Computed values

optB86b-vdW on r2SCAN geometries gives Ti-site In (In_Ti) in CNTi₂ (I4₁/amd) (atomically ordered alloy) (remark: not checked against measurements) a solution energy (against bulk In and bulk Ti) of 6.30 eV.

rev-vdW-DF2 gives the reaction SiIOC(CH₃)(CHC(CH₃)(O))* → acac* + SiI* on Ni/Si-terminated NiSi(010) (axes b < a < c) (acac: acetylacetonate) a O-Si distance in the transition state (breaking bond) of 2.33 Å, a magnitude of the transition state's imaginary frequency (rigid slab) of 15 cm-1, a net Bader charge on the adsorbate in the transition state of -1.94 e and a zero-point correction to the forward barrier of 0.00 eV.

HSE06-D3(BJ)//r2SCAN+rVV10 predicts that the reaction O-H* + BH3 → O-BH2* + H2 (first ligand exchange) on α-cristobalite SiO₂(101) with a single-silanol density of 4.9 nm⁻² (1.63 nm² surface cell) (remark: r2SCAN+rVV10 missed its lab check on barriers) has an activation barrier (from the adsorbed state) of 0.94 eV, a transition-state energy (relative to the separated reactants) of -0.02 eV and a reverse barrier (from the adsorbed products) of 1.37 eV.

RPBE//r2SCAN+rVV10 gives the reaction SiH4(g) + H* → SiH3* + H2(g) (exchange with a surface group; the molecule's Si atom gives one of its own H atoms to the leaving group, and takes the surface's) at a surface Si atom on 4H-SiC(112̄0) with hydrogen surface termination (1.07 nm² surface cell) (remark: not checked against measurements; the saddle covers only part of the step) an activation barrier (from the adsorbed state) of 2.26 eV, a transition-state energy (relative to the separated reactants) of 2.36 eV, a reverse barrier (from the adsorbed products) of 1.86 eV and an overall barrier (largest rise from any state to a later one, desorption included) of 2.36 eV.

transition-state theory on rev-vdW-DF2 with r2SCAN+rVV10's prefactor predicts that a single Os adatom on bare MgO(100) (remark: the same calculation in r2SCAN+rVV10 missed its lab check on barriers; functionals disagree on its spin) has a rate per path of hopping in the easiest direction (25 °C) of 990 s⁻¹, a rate per path of hopping in the easiest direction (100 °C) of 59000 s⁻¹, a rate per path of hopping in the easiest direction (250 °C) of 6.3e+06 s⁻¹ and a rate per path of hopping in the easiest direction (400 °C) of 8.4e+07 s⁻¹.

PBE0-D3(BJ)//ωB97X-D3(BJ) predicts that the gas-phase dissociative ionization e⁻ + Pd(OH)(dmap) → Pd(dmap)⁺ + OH + 2 e⁻ (dmap: 1-dimethylamino-2-propoxo) (remark: not checked against measurements) has a thermochemical threshold energy at 0 K of 9.55 eV.

optB88-vdW on rev-vdW-DF2 geometries gives an ordered monolayer of the phosphonic acid C8H19O3P (R-PO(OH)2 → RPO3H* + ½ H2, R = octyl) on clean TiC(100) surface (4.29 molecules/nm², 2 per cell) (remark: this kind of calculation missed its lab check; such changes were mostly too negative; noisy by about 0.05 eV) a change in work function on coating of -0.19 eV.

HSE06 ΔSCF gives a Hf atom (bonded to 7 O at 1.99 to 2.50 Å; 2.9 Å from the defect's centre; 1.0 Å into the amorphous HfO2 from the interface) at interstitial H (charge +1; 0.6 Å into the amorphous HfO2 from the interface) in a stack of HfO₂ on Al₂O₃ (both amorphous) (remark: atoms' shifts narrowly missed their lab check; one small model of the interface; includes a wider rearrangement of the stack; the frozen core made Hf's shifts 21% too large in test molecules) a core-level Hf 4f binding-energy shift (relative to the mean line inside the amorphous HfO2 without the defect) of 0.68 eV.

r2SCAN+rVV10 predicts that a Mo atom (bonded to 6 C) of intact adsorbed Mo(CO)6 on bare Pt(111) surface (surface coverage 0.94 nm⁻²) (remark: at best metastable, as a reacted form is lower) has a shortest bond length Mo-C of 2.00 Å, a longest bond length Mo-C of 2.30 Å and a height above the adsorbate-free surface's top heavy atom of 2.5 Å.

r2SCAN ΔSCF on r2SCAN+rVV10 geometries predicts that an O atom (bonded to 3 Al of the surface) of reacted Mo(CO)6 (split into C6MoO5 (on Al) and O (on Al)) on bare Al(111) (coverage 0.91 per nm²) (remark: not checked against measurements; other products may be lower) has a core-level O 1s binding-energy shift (relative to O bonded to C in gaseous hexacarbonylmolybdenum, after adding the adsorbate-free surface's work function) of -4.84 eV, an initial-state part of the O 1s shift (relative to O bonded to C in gaseous hexacarbonylmolybdenum, after adding the adsorbate-free surface's work function) of -2.47 eV and a final-state (screening) part of the O 1s shift (relative to O bonded to C in gaseous hexacarbonylmolybdenum, after adding the adsorbate-free surface's work function) of -2.37 eV.

ωB97M-V//ωB97X-D3(BJ) gives the ligand-exchange pathway from RhF₆ + SiCl₄ to RhClF₅ + SiCl₃F in the gas phase a Eckart tunneling factor at the highest transition state (100 °C) of 1, a Eckart tunneling factor at the highest transition state (200 °C) of 1, a Eckart tunneling factor at the highest transition state (300 °C) of 1 and a Eckart tunneling factor at the highest transition state (400 °C) of 1.

harmonic transition-state theory on optB88-vdW//rev-vdW-DF2 gives the reaction HCOOH* → HCO* + OH* on Rh(111) precovered with 1.9 (MeCp) per nm² (1.57 nm² surface supercell) (remark: the same calculation in rev-vdW-DF2 missed its lab check on clean surfaces' barriers) a log10 of the forward rate constant in s⁻¹ (200 °C) of 8.9, a log10 of the forward rate constant in s⁻¹ (300 °C) of 9.5, a log10 of the forward rate constant in s⁻¹ (400 °C) of 9.9 and a log10 of the backward rate constant in s⁻¹ (300 °C, per site at unit coverages) of 7.9.

HSE06-D3(BJ)//r2SCAN+rVV10 predicts that the reaction O-H* + InCp → O-In* + CpH (first ligand exchange) on hydroxylated monoclinic-phase HfO₂(1̄11) at 2.3 terminal plus 2.3 bridging OH per nm² (1.31 nm² surface cell) has a computed gap of the thin slab with its surface states (before the step) of 5.93 eV, a highest occupied level of the slab (before the step, relative to vacuum) of -7.75 eV and a lowest unoccupied level of the slab (before the step, relative to vacuum) of -1.82 eV.

optB86b-vdW gives PtSSe/HfS₂ heterobilayer (top/bottom) in AbC/AcB stacking, upper layer Se-Pt-S bottom to top (site letters run upward, cations lowercase and anions uppercase, layers constrained to equal in-plane lattice constants) (remark: not checked against measurements; sensitive to the choice of valence shells) an interlayer spacing between the facing atomic planes of 3.038 Å.

r²SCAN gives polar o-HfO₂ with 12.5% of the cations replaced by Sc and 3.12% of the O sites left vacant as compensation (ε = -2% (biaxial), (001) film, Hf₂₈Sc₄O₆₂ SQS supercell, uniform P reversal along the tetragonal-mediated path) (remark: not checked against measurements; the tetragonal structure is distorted) a switching barrier of 56.4 meV per formula unit, an energy of the reversed state relative to the start, with the dopants left in place of 24.4 meV per formula unit and a spontaneous polarization (half the charge switched along c) of 45.8 μC/cm².

RPBE//r2SCAN+rVV10 predicts that the etch step (*N)3Si(NH2) + HF(g) + H2O(g) → (*N)3SiF + H2O(g) + NH3(g) (HF replacing NH2, with H2O as the proton's relay) on β-Si3N4(10-10) with 4.5 NH2 and 4.5 NH per nm² (1.32 nm² cell) (remark: r2SCAN+rVV10 missed its lab check on barriers; a better way to the gas may need less) has an overall barrier (largest rise from any state to a later one, desorption included) of 0.95 eV.

HSE06 gives W on Hf's site next to a vacancy of O in HfZrO4 (Pc) (an ordered alloy, in its lowest form at each charge) (remark: the supercell may bias an open shell's anisotropy; not checked against measurements) a change in formation energy at a hydrostatic volume change of -1.5% (charge +3, Fermi level at the valence band top) of -36 meV, a change in formation energy at a hydrostatic volume change of +1.5% (charge +3, Fermi level at the valence band top) of 9 meV, a change in formation energy at -2% biaxial strain in the (001) plane (charge +3, Fermi level at the valence band top) of 25 meV, a change in formation energy at -1% strain under uniaxial stress along [100] (charge +3, Fermi level at the valence band top) of 63 meV and a change in formation energy at +1% strain under uniaxial stress along [100] (charge +3, Fermi level at the valence band top) of -79 meV.

PBEsol on HSE06 geometries gives F on O's site next to F on O's site in ZrSiO4 (I41/amd) (charge +1, spin 1/2, about C2 symmetry, nucleus: O with 1 Si at 1.64 Å and 2 Zr at 2.14 to 2.33 Å, 2.33 Å from the atom with the most spin, mean of 2 alike) (remark: this charge is never the stable one) an isotropic ¹⁷O hyperfine coupling a of 2.27 MHz, an axial ¹⁷O hyperfine coupling b (A∥ = a + 2b) of -0.46 MHz, a quadrupole coupling eQVzz/h of ¹⁷O of -2.65 MHz and a net spin on the atom (in its Voronoi cell) of 0.012 electrons.

B3LYP-D4/C-PCM gives the second saddle point along the reaction coordinate for Si–O cleavage by H₂PO₄⁻ in water (SiO₂ modeled as a Si(OSiH₃)₂(OH)-OH cluster) (3 further explicit waters, etchant at 1 mol/L, associative path; at this point: H transfer) a Si-O distance (bond to the leaving group) of 1.835 Å and a magnitude of the imaginary frequency of 680 cm-1.

rev-vdW-DF2 predicts that the band of the symmetric Si-H stretch of SiH3 bonded to Si (one mode per cell) at the reacting site after the step SiH3CH3(g) → SiH3* + CH3* (at the two atoms of one dimer (bare Si and bare Si)) on otherwise H-covered Si(001)-2×1 (2.4 nm² cell) (remark: the product may have lower forms) has a harmonic wavenumber of 2122 cm-1.

r2SCAN on r2SCAN+rVV10 geometries gives a surface Zr atom (bonded to 6 O, and to O of the adsorbate; 1.6 Å below the adsorbate-free surface's top heavy atom) beside intact adsorbed CO2 on hydroxylated monoclinic ZrO2(-111), with 4.5 bridging OH per nm² (coverage 0.75 per nm²) (remark: a bond of the surface opens) a Bader charge of Zr (ground state) of 2.65 e and a Bader charge of Zr (with the core hole, counting its charge) of 2.71 e.

HSE06 on r2SCAN+rVV10 geometries gives polar orthorhombic (Pca21) Hf0.5Zr0.5O2 with N on 1.56% of the anion sites and F on 1.56% of the anion sites (stress-free, one quasi-random Hf16Zr16O62NF cell, uniform polarization reversal with oxygen crossing the cation planes, through Pbcm) a computed band gap (at the transition state) of 5.25 eV.

r2SCAN+rVV10 on rescaled PBEsol geometries predicts that Co (132) (Fm3̄m) (unreconstructed (111) vicinal) (remark: not checked against measurements) has a surface energy of 3.07 J/m2. Experiment gives Co (Fm-3m) a mean surface energy of 2.282 J/m² (high temperature, near melting point).

RPBE gives Co migration along the hcp Ru (202̄1)[12̄10] symmetric tilt GB (remark: the same calculation in r2SCAN missed its lab check) a segregation energy from its most stable site in bulk Ru (negative if bound) of -0.28 eV.